niobium nitride (NbN) (P-6m2), solute Sb atoms, rich limits set by the pure elements or spontaneous vacancies, ignoring other compounds
functional: RPBE on r2SCAN geometries
remark: the same calculation in r2SCAN missed its lab check
activation energy for Nb-vacancy-mediated diffusion at equilibrium under Nb-rich conditions, referenced to the most stable site: 5.64 eV
N-rich equilibrium activation enthalpy of diffusion via V_Nb, with its most stable site as the zero of energy: 3.73 eV